Calculated properties

According to G0W0+BSE, CrVO4-type GaPO4 (Cmcm) (on the lattice of AlPO4) has a refractive index at 589 nm with excitons of 1.783. Experimentally, unstrained GaPO4 (quartz type, P3121) has a refractive index of 1.603 (at 589 nm).